HSE12s run on ordered In0.5Ga0.5Se [Pmma, orthorhombic], ultrathin sheet, N = 2 layers finished: ionization energy = 6.2 eV
DFT-PBEsol run on InRbPo (001) surface [Cmcm, orthorhombic], 8.3 Å slab finished: E_vac − E_CBM = 3.0 eV
DFT-PBEsol run on ordered Ba0.5Sr0.5 [Fd-3m, cubic] finished: formation energy from the elements = 0.0 eV per atom
DFT (r2SCAN) run on Pb7S5Se2 [R-3m], neutral S vacancy (site 3 of 3), 42-atom cell finished: mean outward displacement of first-shell atoms from the defect site = -0.077 Å, greatest distance moved by any host atom = 0.085 Å
DFT (r2SCAN) run on Pt7Ag4 [C2/m], (100) surface, 8.9 Å film finished: average distance from each atom to its closest neighbor = 2.736 Å, film thickness measured between the outermost atomic centers = 8.135 Å, closest atom–atom distance = 2.700 Å
HISS run on MgIr8, (110) film, about 12 Å thick ({100} on the underlying cubic axes), with Co for the outermost Ir finished: calculated energy band gap = 0.0 eV
DFT (r2SCAN) run on Ni6InGa [P4/mmm], neutral In-on-Ni antisite (next to 4 In and 8 Ni), 32-atom cell finished: mean outward displacement of first-shell atoms from the defect site = 0.064 Å, greatest distance moved by any host atom = 0.140 Å
SevenNet-0 (machine-learned potential) run on Cr3W3Pt2 [R32] finished: volume = 15 A^3/atom
PET-OMat-S (machine-learned potential) run on Cu2Y2O5 (010) surface [C2/m, monoclinic], 5.8 Å slab finished: γ_surf = 1.1 J/m²
DFT (r2SCAN) run on CdLiBO3 (001) surface [P-1, triclinic], 11.0 Å slab finished: γ_surf = 0.4 J/m²
DFT-PBEsol run on hcp Ca (0001) surface, 16.0 Å slab finished: γ_surf = 0.5 J/m²
HSE06+D3(BJ) run on Hf3Zr2S5Se5 [Cm], sheet, 2 layers finished: calculated energy band gap = 1.4 eV